{"formula": "Pb2SnSSe2", "sg": "P-3m1", "case": "+2% biaxial strain in the (10-10) plane", "xc": "PBEsol", "remark": "without LO-TO splitting", "highest Γ-point phonon frequency [cm⁻¹]": 198}
{"formula": "TaZr3Y4As4", "sg": "C2/m, #12", "xc": "PET-OMat-S (machine-learned potential)", "compression modulus [GPa]": 94}
{"formula": "ThK2GeSeS3", "sg": "Pm, #6", "case": "with the lattice vectors of K2ThSnSeS3", "xc": "DD-r2SCANH+SOC", "computed VBM–CBM gap [eV]": 3.11}
{"formula": "antiperovskite SnSr3O", "sg": "Pm-3m, #221", "case": "(001) in-plane biaxial strain of +2.4%, no out-of-plane cell relaxation", "xc": "PBEsol", "strain energy per atom [meV/atom]": 10.68, "⟨σ_∥⟩ (tension positive) [GPa]": 2.535}
{"formula": "AgAuYIn", "sg": "F-43m, #216", "xc": "PBEsol", "Poisson's ratio (Hill)": 0.371, "polycrystalline longitudinal sound velocity [km/s]": 3.617, "S-wave velocity of the polycrystalline material [km/s]": 1.639, "Debye temperature from elastic constants [K]": 201.7}
{"formula": "Zn2Ga2Mg", "sg": "I4/mmm, #139", "xc": "r²SCAN", "computed VBM–CBM gap [eV]": 0.00}
{"formula": "C2H3AgClN", "sg": "P21/m", "xc": "optB88-vdW", "computed minimum direct band gap [eV]": 3.160}
{"formula": "Ca5SrGe2O2", "sg": "I4/mmm, #139", "xc": "MACE-MPA-0 (machine-learned potential)", "Debye temperature from elastic constants [K]": 428.7}
{"formula": "SnSr4Te5", "sg": "I4/mmm, #139", "case": "+1.5% uniaxial strain parallel to [001]", "xc": "GW (G₀W₀@PBE)", "computed VBM–CBM gap [eV]": 1.21}
{"formula": "InZnTiHf", "sg": "P4mm, #99", "xc": "PBEsol", "remark": "without LO-TO splitting", "highest Γ-point phonon frequency [cm⁻¹]": 229}
{"formula": "AlNaRbCsH6", "sg": "F-43m, #216", "case": "+1% isotropic strain within the (001) plane", "xc": "r²SCAN", "strain energy per atom [meV/atom]": 0.410, "⟨σ_∥⟩ (tension positive) [GPa]": 0.430}
{"formula": "CuSiO3", "sg": "Pmma, #51", "case": "-1% isotropic strain within the (001) plane", "xc": "r2SCAN+D3(BJ)", "remark": "not the ground state", "maximum first-shell O–neighbour separation r_max [Å]": 1.656, "ε_⊥ (normal to the (001) plane) [%]": 1.289}
{"formula": "V3Sn", "sg": "P4/mmm", "observed": "V3Sn (A15, Pm-3n): electron–phonon coupling constant 0.56", "xc": "PBEsol", "phonon resistivity ρ_ph perpendicular to c at T = 300 K [μΩ-cm]": 35.07, "300 K lattice-scattering resistivity along c [μΩ-cm]": 50.52, "electron-phonon coupling parameter": 0.368, "electron mean free path at 300 K [nm]": 3.456}
{"formula": "CuPb2O2F2", "sg": "I4/mmm, #139", "case": "with the lattice vectors of Ba2CuO2F2", "xc": "PBEsol", "softest optical mode frequency at q = 0 (negative if unstable) [cm⁻¹]": -92.92}
{"formula": "NiRhWV", "sg": "Pmmm, #47", "xc": "mBEEF", "formation energy from the elements [eV/atom]": -0.23}
{"formula": "AlInNi2Pt2Ti2", "sg": "P-4m2, #115", "xc": "optB88-vdW", "density of states N(E) averaged over approximately E_F ± 0.2 eV [states/eV per atom]": 0.827}